First-principles data

| crystal | symmetry | system | method | calculated energy band gap [eV] | expt. |
|---|---|---|---|---|---|
| monoclinic CaMgPN₃ | Cm, monoclinic | 1/1 SL | RS-DDH | 4.58 | - |
| orthorhombic ditungsten boride (W₂B) | Pbcn, orthorhombic | - | OFR2 | 0.00 | W2B (I4/mcm): band gap = 0 eV (a metal, no gap) |
| monoclinic HfZrAl | C2/m, monoclinic | 2/2 SL | HSE06 | 0.00 | - |
| tetragonal SnPbTe₂ | P4/nmm, tetragonal | 2/2 SL | r2SCAN | 0.57 | - |
| Nb2SnSiAs2 | P21/m | 2 + 2 superlattice | r2SCAN | 0.00 | - |
| monoclinic Sn₂CdGeSeSTe₂ | Pm, monoclinic | 1/1 SL | rev-vdW-DF2 | 0.00 | - |
| monoclinic Pb₃SnS₂Te₂ | Cm, monoclinic | - | r2SCAN | 0.85 | - |
| monoclinic ordered Zr₀.₅Ti₀.₅Se₂ | P2/m, monoclinic | - | HSE06+D3(BJ) | 0.40 | - |
| WC-type tantalum carbide | - | - | r2SCAN | 0.00 | - |
| tetragonal Cs₂LaReN₄ | I4̄, tetragonal | - | HSEsol | 2.72 | - |
| Cd2C3 | C2/m | - | HSE06 | 1.02 | - |
| trigonal Au₂In₂Sb | P3̄m1, trigonal | - | PBEsol | 0.00 | - |
| tetragonal TiNbBi | P4/nmm, tetragonal | - | PBEsol | 0.00 | - |
| monoclinic RbAlAs | C2/m, monoclinic | - | HSE06 | 0.97 | - |
| orthorhombic LiMgIr₄Sn₄ | Pmm2, orthorhombic | 1/1 SL | HSE06 | 0.00 | - |
| BaCaCuZn4Ge3 | P-4m2 | 2 + 2 superlattice | HSE06 | 0.00 | - |